Simulation summary

crystal & symmetry & functional & enthalpy of formation [eV atom⁻¹] \\
\hline
InPd$_{5}$AgSb & I4mm, no. 107 & MS-PBEl & -0.3 \\